Simulation summary

| Formula | Symmetry | Functional | Energy of mixing from FeAsTe and FeAsSe in the P21/c structure [meV/atom] |
|---|---|---|---|
| Fe4As4Te3Se | P1 | GGA-PBEsol | 16.04 |